Task: estimate the rev-vdW-DF2//r2SCAN+rVV10 result for the reaction C4H9S* + H2O → BuSH + OH* at a full inhibitor layer of butanethiol (bound by BuSH → C4H9S* + ½ H2; 5.6 per nm²) on clean TiN (100) facet (supercell area of 1.78 nm²) (remark: r2SCAN+rVV10 missed its lab check on layers' densities and losses).
Answer: transition-state energy relative to the separated reactants -0.50 eV, reaction energy from the separated reactants to the adsorbed products -0.60 eV, reaction energy from the separated reactants to the separated products 0.16 eV, ΔEr for non-interacting reactants going to non-interacting products, with the surface annealed -0.06 eV and product desorption energy 0.76 eV

Q: What does transition-state theory on PBE0-D3(BJ) give for the gas-phase reaction AlH2(iBu) → AlH3 + Me2C=CH2 (remark: not checked against measurements; the saddle lies below the separated products)?
A: The log10 of the high-pressure-limit rate constant in s⁻¹ at 200 °C is 2.8, the log10 of the high-pressure-limit rate constant in s⁻¹ at 300 °C is 4.5 and the log10 of the high-pressure-limit rate constant in s⁻¹ at 400 °C is 5.8.

Task: estimate the HSE06 ΔSCF on r2SCAN geometries result for an O atom (neighbours Ga at 2.00 Å (which has 5 O), In at 2.08 Å (6 O), Ga at 2.14 Å (6 O), In at 2.19 Å (6 O)) in In-Ga-O in the amorphous phase (In:Ga at. ratio 2:1) (melt-quench model no. 2, without defects) (remark: not checked against measurements; a learned potential made the glass).
Answer: O 1s core-level shift (CLS) from the mean O binding energy in the pristine film 0.31 eV

Task: estimate the RPBE//rev-vdW-DF2 result for Al–Cl bond scission on Al-terminated Al3Ti(110) (*Al(N(CH3)2)Cl2 → *Al(N(CH3)2)Cl + *Cl).
Answer: forward activation barrier from the adsorbed reactant 0.22 eV and TS energy vs. gas-phase reactant -1.07 eV